{"compound": "zinc-blende InP", "space_group": "F-43m", "system": "Sc on In's site, charge 0", "method": "r²SCAN", "average partial charge from Bader analysis of 4 phosphorus atoms 2.5 Å away from the defect center [e]": -1.04, "average partial charge from Bader analysis of 11 indium atoms 4.2 Å away from the defect center [e]": 0.82}